Within DD-r2SCANH, CSe2 (carbon diselenide) in Pa-3, no. 205 (P = 6 GPa) is found to have a calculated electronic band gap of 2.67 eV.